{"compound": "gaseous NiCl2(NMe3)", "method": "ωB97M-V//PBE0-D3(BJ)", "E(BS singlet) − E(triplet) [kJ/mol]": 47.6}
{"compound": "gaseous RhCl", "method": "r2SCAN-D4//PBE0-D3(BJ)", "remark": "spin-orbit coupling is treated only roughly", "E(BS singlet) − E(triplet) [kJ/mol]": 34.1}